Br2Cu2S (C2/m, no. 12)
functional: r2SCAN meta-GGA
⟨q_Bader⟩(Cu): 0.64 e
⟨q_Bader⟩(S): -0.28 e
⟨q_Bader⟩(Br): -0.50 e

chalcopyrite silver thioaluminate
functional: r2SCAN meta-GGA
⟨q_Bader⟩(Ag): 0.45 e
⟨q_Bader⟩(Al): 2.35 e
⟨q_Bader⟩(S): -1.40 e

AgCuNSr2 (P4/mmm, no. 123)
functional: r2SCAN meta-GGA
⟨q_Bader⟩(Sr): 1.33 e
⟨q_Bader⟩(Cu): 0.11 e
⟨q_Bader⟩(Ag): -1.17 e
⟨q_Bader⟩(N): -1.61 e

Sc5GeS4 (I4/m)
functional: r2SCAN meta-GGA
⟨q_Bader⟩(Sc): 1.64 e
⟨q_Bader⟩(Ge): -1.92 e
⟨q_Bader⟩(S): -1.57 e

triclinic iron orthovanadate (P-1, no. 2)
functional: r²SCAN+U
⟨q_Bader⟩(Fe): 2.00 e
⟨q_Bader⟩(V): 2.32 e
⟨q_Bader⟩(O): -1.08 e

Ca3Pd4Y3 (Amm2, no. 38)
functional: r2SCAN meta-GGA
⟨q_Bader⟩(Ca): 1.19 e
⟨q_Bader⟩(Y): 1.44 e
⟨q_Bader⟩(Pd): -1.97 e

Ag3Ca2Ga4In (P-4m2, no. 115)
functional: r2SCAN meta-GGA
⟨q_Bader⟩(Ca): 1.43 e
⟨q_Bader⟩(Ag): -0.72 e
⟨q_Bader⟩(In): -0.01 e
⟨q_Bader⟩(Ga): -0.17 e

AgAs2In3S2 (P-4m2, no. 115)
functional: r²SCAN+rVV10
⟨q_Bader⟩(Ag): 0.41 e
⟨q_Bader⟩(In): 1.01 e
⟨q_Bader⟩(As): -0.84 e
⟨q_Bader⟩(S): -0.89 e

ordered Y3AuSe1.5S0.5 (C2/m, no. 12)
functional: r2SCAN meta-GGA
⟨q_Bader⟩(Y): 1.77 e
⟨q_Bader⟩(Au): -2.13 e
⟨q_Bader⟩(Se): -1.56 e
⟨q_Bader⟩(S): -1.67 e

Ba3CaU2O9 (P-3m1)
functional: r²SCAN+U
⟨q_Bader⟩(Ba): 1.60 e
⟨q_Bader⟩(Ca): 1.57 e
⟨q_Bader⟩(U): 2.75 e
⟨q_Bader⟩(O): -1.32 e

AlH6Pr (R-3m, no. 166)
functional: r2SCAN meta-GGA
⟨q_Bader⟩(Pr): 1.96 e
⟨q_Bader⟩(Al): 2.36 e
⟨q_Bader⟩(H): -0.72 e

sodium zinc orthosilicate (Pna21, no. 33)
functional: r2SCAN meta-GGA
⟨q_Bader⟩(Na): 0.88 e
⟨q_Bader⟩(Zn): 1.32 e
⟨q_Bader⟩(Si): 3.30 e
⟨q_Bader⟩(O): -1.59 e